{"compound": "Fe31Ge", "space_group": "Fm-3m", "method": "r2SCAN meta-GGA", "magnetic moment [μB per atom]": 2.5}
{"compound": "Ce3Ta2N6", "space_group": "I4/mmm", "method": "r2SCAN meta-GGA", "remark": "the magnetic order is undecided", "largest atomic moment [μB]": 0.91, "magnetisation [T]": 0.22, "size of the spin polarisation at Fermi level [%]": 59, "lead of parallel spins over the best other order [meV per magnetic atom]": 1}